First-principles data

compound & symmetry & system & method & remark & result \\
\hline
wurtzite Al0.75Sc0.25N co-doped with Mg (4.17% of cation sites) and Hf (4.17% of cation sites) & - & zero pressure, single Al32Sc12Hf2Mg2N48 SQS realization, lowest switching path found with all atoms free to move independently, 48 f.u. & HSE06 on r2SCAN+rVV10 geometries & - & calculated E_gap (at the transition state) 4.12 eV \\
HCOO on F/Ru(0001) at an F precoverage of 11.8 atoms/nm² & - & supercell area of 1.02 nm² & rev-vdW-DF2 & - & minimum adsorbate–surface O–Ru distance 2.04 Å; O–C bond length in the adsorbate 1.27 Å; C–H bond length in the adsorbate 1.10 Å \\
niobium subnitride & No. 162 & Sb diffusing by the vacancy mechanism, substitutional on the Nb site, paired with V_Nb & RPBE on r2SCAN geometries & not checked against measurements; activation energies built on it missed their lab check & in-plane migration barrier, (001) plane 3.82 eV; upper limit on the migration energy for diffusion in all three dimensions 4.13 eV; highest transition-state energy among the impurity hops, referenced to the ground-state impurity–vacancy complex 3.85 eV \\
a single Ni adatom on Rh(100) & - & - & transition-state theory on PBEsol with r2SCAN+rVV10's prefactor & the same calculation in r2SCAN+rVV10 missed its lab check on barriers & Γ_hop per path in the easiest direction at 25 °C 0.031 s⁻¹; Γ_hop per path in the easiest direction at 100 °C 21 s⁻¹; Γ_hop per path in the easiest direction at 250 °C 36000 s⁻¹; Γ_hop per path in the easiest direction at 400 °C 2.2e+06 s⁻¹ \\
gaseous Pt(CO)2(NCMe) & - & name: (acetonitrile)dicarbonylplatinum & ωB97M-V//ωB97X-D3(BJ) & - & E(cation, rearranged minimum) − E(cation, neutral geometry) -1.73 eV; negative of the anion's reorganization energy from the neutral geometry (anion fragments into a loose complex) -0.75 eV \\
aqueous-phase rupture of the Si–O linkage in Si(OSiH3)2(OH)-OH, a cluster mimicking SiO2, by a pair of HF molecules & - & 1 M pre-complexed etchant, +3 explicit H2O, associative route & r2SCAN-D4/SMD//B3LYP-D4 & this method missed its lab check; the change with temperature is unreliable & log10 of the per-bond transition state theory rate in s⁻¹ at 80 °C with 1 M preformed etchant complex 3.0 \\
dissociation of adsorbed SiH3N(CH3)2 into SiH2N(CH3)2* and H* on the Ru/Si-terminated (110) surface of CsCl-type RuSi at an extra Si precoverage of 14.4 nm⁻² & - & supercell area of 0.97 nm² & optB88-vdW//rev-vdW-DF2 & the same calculation in rev-vdW-DF2 missed its lab check on clean surfaces' barriers; the surface itself rearranges & reaction barrier measured from the adsorbed reactant 0.87 eV; transition-state energy referenced to the vapour-phase reactant 0.13 eV \\
indium gallium oxide (amorphous, 1 In per 2 Ga) & - & O atom (bonded to 1 In and 2 Ga; to 2 In and 2 Ga without the defect; 3.26 Å from the defect) at interstitial H (charge -1; as a hydroxyl; nearest metals Ga at 2.5 Å, In at 2.6 Å, Ga at 2.8 Å, In at 2.9 Å and Ga at 2.9 Å) & r²SCAN & such values missed their lab check; a learned potential made the glass; metals trap two of the electrons, and in HSE06 such forms are almost never as stable as charge +1; includes a lasting rearrangement of the glass & ¹⁷O quadrupolar coupling constant C_Q 4.11 MHz; asymmetry parameter η of the electric field gradient tensor 0.63 \\
the aqueous conversion of [RuO2(C6H6O7)(H2O)] (trigonal bipyramidal, triplet, ligand bound by 1 alcohol O and 1 carboxyl O, protonated at carboxyl O ×2) to [RuO2(C6H6O7)(H2O)2] (octahedral, triplet, ligand bound by 1 alcohol O and 1 carboxyl O, protonated at carboxyl O ×2) & - & balanced by liquid water; ligand, in any protonation state: citrate & r2SCAN-D4/SMD//B3LYP-D4 with no outer waters & not checked against measurements & Gibbs energy change under standard-state conditions at 25 °C 14.2 kJ/mol \\
B/Ta co-substituted anatase TiO2 with 1 B and 1 Ta on the Ti sublattice per 16 f.u. & - & most stable configuration found, cell and ions fully relaxed, P1 symmetry, ideal anatase axes (a ≤ b), single-domain response at fixed strain, T = 0 K & GGA-PBEsol & the same calculation in r2SCAN+rVV10 missed its lab check; the cell is polar, so this may be a frozen ferroelectric's response & dielectric constant along b between fields of ±1 MV/cm 56.3; polarization change ΔP along b under a field of 1 MV/cm applied in the stiffer sense 4.88 μC cm⁻²; charged energy density for a b-axis field of 1 MV/cm with the dielectrically stiffer polarity 2.42 J/cm³; ΔPb from 0 to 1 MV/cm (E ∥ b, softer sense) 4.91 μC cm⁻²; ESD at 1 MV/cm along b (softer bias polarity) 2.44 J/cm³ \\
magnesium aluminium oxide spinel & No. 227 & Ru_i & r2SCAN with HSE06 band edges & a lower state may be missing & minimum stable charge state -2 e \\
a free-standing (001) film of 6 cation layers cut from polar orthorhombic (Pca21) Hf0.5Zr0.5O2 & - & polar axis c, Hf and Zr in alternate planes, with 1 × (3 O replaced by 2 N) on each face per 26 Å² cell, faces named by its polarization as cut & one-shot HSE06 on r2SCAN+rVV10 orbitals and geometries & not checked against measurements; the film left that phase as it relaxed, and what it became depends on the search; the k-mesh can miss a band edge & ionization energy of the negative polar surface 6.03 eV; electron affinity of the positive polar surface 3.70 eV; electron affinity (negative polarization face) 2.25 eV; calculated E_gap (counting any surface states) 3.78 eV \\
sapphire (aluminum(III) oxide) & - & La_Al-F_O associate, defect charge of +1 & r²SCAN & such values missed their lab check & O 1s binding energy shift relative to defect-free bulk in the initial-state approximation (single atom 4.8 Å from the defect centre) 0.52 eV; O 1s binding energy shift relative to defect-free bulk in the initial-state approximation (single atom 5.5 Å from the defect centre) 0.50 eV \\
AlSb & F-43m & in tension along [100], other stresses relaxed & r²SCAN & - & Al-Sb bond length (most elongated bond of this type) under a tensile strain of 12.5% 2.736 Å; Al-Sb bond length (most elongated bond of this type) under a tensile strain of 15% 2.754 Å; Al-Sb bond length (most elongated bond of this type) under a tensile strain of 17.5% 2.773 Å; Al-Sb bond length (most elongated bond of this type) under a tensile strain of 20% 2.794 Å; Al-Sb bond length (most elongated bond of this type) under a tensile strain of 22.5% 2.815 Å; Al-Sb bond length (most elongated bond of this type) under a tensile strain of 25% 2.837 Å \\
indium gallium oxide (amorphous, 2 In per 1 Ga) & - & O atom (of a hydroxyl; neighbours In at 2.03 Å (which has 4 O), In at 2.17 Å (6 O); H at 0.969 Å; 0.97 Å from the defect) at interstitial H (charge +1; as a hydroxyl; nearest metals In at 2.4 Å, In at 2.4 Å, In at 3.0 Å, Ga at 3.1 Å and Ga at 3.1 Å) & HSE06 on r2SCAN geometries & such values missed their lab check; a learned potential made the glass & ¹⁷O quadrupolar coupling constant C_Q 8.06 MHz; asymmetry parameter η of the electric field gradient tensor 0.57 \\
H/Si(110) (1 ML, one H on each top Si) & - & Ru atom (in HO4Ru; bonded to H and 4 O, and to 2 Si of the surface) of reacted RuO4 (split into HO3Ru (with H from the slab, on Si) and O (on Si)), at a coverage of 0.80/nm² & r2SCAN on r2SCAN+rVV10 geometries & other products may be lower & Ru Bader charge (ground state) 0.68 e; Bader charge on Ru in the core-hole state, including the charge of the hole 0.35 e; increase in the adsorbate's Bader electron population with the core hole (an overestimate of the charge transfer) 0.90 \\
amorphous 2:1:3 indium-gallium-zinc oxide & - & O atom (bonded to 2 In and 1 Zn at 1.92 to 2.09 Å), non-defective cell, melt-quench realization 3 & r²SCAN & such values missed their lab check; a learned potential made the glass & ¹⁷O quadrupolar coupling constant C_Q 4.95 MHz; asymmetry parameter η of the electric field gradient tensor 0.75 \\
gallium monophosphide & - & Ta_Ga, q = 0, S = 1, ~Td & PBEsol on HSE06 geometries & - & total net spin on gallium atoms 0.37 electrons; total net spin on phosphorus atoms 0.44 electrons; total net spin on tantalum atoms 1.19 electrons \\
WO3 in non-crystalline form & - & reaction W-O + H2O → W-OH + H-O of one molecule with one W-O bond, at a representative 1.69 Å bond between W and O, attacked W bonded to 5 O, the O that leaves bonded to 1 W & rev-vdW-DF2 on r2SCAN+rVV10 geometries & the same calculation in r2SCAN+rVV10 missed its lab check on reaction energies; a learned potential made the glass; its cells are open ones, with large voids; the search is unsure in glasses with a metal; the attacked bond doesn't fully break & ΔE_rxn (vs. free molecule + empty glass, negative = favourable) -0.17 eV \\
oxygen interstitial near the heterointerface of an amorphous ZrO2 film on amorphous SiO2 & - & d = 0.6 Å from interface 1 into a-ZrO2, bonding: 2 O (q = +2), 2 Si + 1 Zr (q = -2) & r²SCAN & one site in one model; a metastable level in HSE06; includes a wider rearrangement of the stack; the defect moves or rebonds away from this site; not converged with the cell's size; its depth differs with its charge; the same calculation in HSE06 missed its lab check & trap energy ET − EV for the 0/-1 transition, with respect to the a-ZrO2 valence band 1.30 eV \\
amorphous 2:3:1 indium-gallium-zinc oxide & - & O atom (neighbours Ga at 1.82 Å (which has 4 O), Ga at 1.86 Å (4 O), Zn at 1.91 Å (3 O); 3.62 Å from the defect) at an O vacancy (charge 0; the missing O was bonded to 2 Ga and 1 Zn; nearest metals Ga at 0.9 Å, Ga at 2.0 Å, Zn at 2.2 Å, Zn at 2.9 Å and Ga at 3.2 Å) & r2SCAN with a full core hole & such values missed their lab check; a learned potential made the glass; includes a lasting rearrangement of the glass & O K-edge XAS onset shift vs. the same atom in the defect-free structure 0.42 eV; O K-edge XAS centroid shift vs. the same atom in the defect-free structure -0.11 eV \\
F on O's site in amorphous In-Ga oxide (In:Ga = 1:1) & - & at an O site originally bonded to Ga at 1.84 Å, Ga at 1.84 Å, In at 2.18 Å & HSE06 (relaxed in HSE06) & a learned potential made the glass; not checked against measurements; one site in one model; includes a lasting rearrangement of the glass & Fermi level, counted upwards from the conduction band minimum, at which the ion takes two electrons and parts into a neutral O vacancy and a distant ion (charge +1) 0.59 eV \\
Mo(110), with half a layer of O in threefold hollows (2×1), then modified (added F: 3.6 per nm²) & - & recoil ejection of F from the surface, 5.296 eV primary knock-on atom F in the topmost position, 3 F–Mo bonds to the slab, directed along the normal toward vacuum, 1.12 nm² cell, 0 K, one simulation & r2SCAN molecular dynamics & - & strongest attractive force pulling the fluorine atom back towards the surface 2.79 eV/Å; displacement of F along the outward surface normal at the maximum restoring force 0.71 Å; polar ejection angle θ as the F clears the surface 6 deg; lateral translational energy of F upon detachment from the surface 0.01 eV; kinetic energy of the substrate when F clears the surface 0.09 eV; largest displacement of any substrate atom when the fluorine atom breaks free of the surface 0.14 Å \\
gallium zinc oxide (amorphous, 1 Ga per 2 Zn) & - & Zn atom (bonded to 4 O; 2.46 Å from the defect) at interstitial H (charge -1; as a hydroxyl; nearest metals Zn at 2.2 Å, Zn at 2.4 Å, Zn at 2.5 Å, Zn at 2.6 Å and Zn at 2.7 Å) & r²SCAN & such values missed their lab check; a learned potential made the glass; metals trap two of the electrons, and in HSE06 such forms are almost never as stable as charge +1; includes a lasting rearrangement of the glass & C_Q(⁶⁷Zn) 27.0 MHz; asymmetry parameter η of the electric field gradient tensor 0.85 \\
magnesium monoxide & - & Sb_Mg, defect charge of -1 & PBEsol (partly with r2SCAN force constants) + T-matrix & not checked against measurements; the defect's scattering is probably a little low; a charged defect's resonance can depend on the cell's size & frequency of the lowest phonon-scattering resonance, sharp or broad, determined from scattering phase shifts 2.1 THz \\
HfO2 with the monoclinic P21/c structure, Er acceptors on 6.25% of the cation sublattice, O-site vacancies (1.56%) providing charge compensation & - & Hf30Er2O63 SQS supercell, one configuration, matched to the polar phase's (111) plane at -2% biaxial strain, own lowest-energy orientation & r²SCAN & not checked against measurements; the monoclinic phase is strongly distorted & energy difference from the polar Pca2_1 film, E − E_film(Pca2_1) -9.8 meV per formula unit \\
α-quartz silicon(IV) oxide & No. 154 & O_i-Zr_Si associate, μ_tot(q = -1) = 1 μB, μ_tot(q = -2) = 0 μB, q = -2 in a metastable atomic configuration & DD-r2SCAN & the carrier changes its orbital on the way; one vibration describes it poorly; such barriers missed their lab check, and real ones can be far lower & hole capture barrier from Marcus theory (initial charge state -2) 1.30 eV \\
the gas-phase protolysis TiH2I2 + H2 → TiH3I + HI & - & - & ωB97X-D3(BJ) & - & molar reaction entropy ΔrS at T = 298 K and p = 1 bar 22.1 J/(mol K); ZPE contribution to the enthalpy of reaction -0.1 kJ/mol \\
silicon monovacancy near the interface of HfSiO4 with the (001) face of silicon & - & at a depth of 3.1 Å in the Si from interface 1, between its upper (001) surface and HfSiO4, site bound to 4 Si & HSE & one site in one model; the defect moves or rebonds away from this site & total spin magnetisation in charge state 0 0.00 μB; shortest Si···Si separation across the vacancy, charge state 0 2.37 Å \\
pristine CoSi2(111) slab with Si-Co-Si trilayer termination after S adsorption at 0.9 per nm² & - & removal of one surface atom as SiS(g), 1.10 nm² supercell & rev-vdW-DF2//r2SCAN+rVV10 & not checked against measurements; an upper bound & E_rem, lowest value among the sites found, any ligands sourced from the surface 3.89 eV \\
m-zirconium(IV) oxide & - & V_O-Sc_Zr associate, charge +2, spin 1/2, on the O site with 3 Zr at a mean 2.09 Å, about C1 symmetry, nucleus: O with 2 Zr at 2.05 to 2.18 Å and 1 Sc at 2.11 Å, 2.51 Å from the atom with the most spin & HSE & - & oxygen-17 hyperfine interaction tensor eigenvalue closest to zero -3.94 MHz; principal component of A(¹⁷O) with the second-largest magnitude -4.58 MHz; largest-magnitude principal value of the ¹⁷O hyperfine tensor -63.5 MHz; core-polarisation term of the isotropic ¹⁷O HFCC 16.8 MHz \\
the aqueous cleavage of the Si-N bond of Si(NH2)2-NH in the ring Si(NH2)2NH(SiH2NH)3 (a cluster model of silicon nitride) by HF with H3O⁺ & - & 3 further explicit waters, etchant at 1 mol/L, its parts already together, associative path & LC-ωPBE-D3(BJ)/SMD//B3LYP-D4 & this method missed its lab check & ΔGRC relative to isolated reactants (T = 25 °C) -38.9 kJ/mol; relative Gibbs energy of TS1 (Si-O formation, 25 °C, separated reactants taken as zero) -20.3 kJ/mol; Gibbs free energy of the first intermediate (adduct) relative to the separated reactants at 25 °C -49.5 kJ/mol; Gibbs free energy of TS2 (2 H transfers) relative to the separated reactants at 25 °C -44.0 kJ/mol; ΔG of the second intermediate vs. separated reactants (adduct, 25 °C) -81.1 kJ/mol; Gibbs energy ΔG of transition state 3 (involving 3 hydrogen transfers) at 25 °C referenced to the reactants at infinite separation -56.2 kJ/mol \\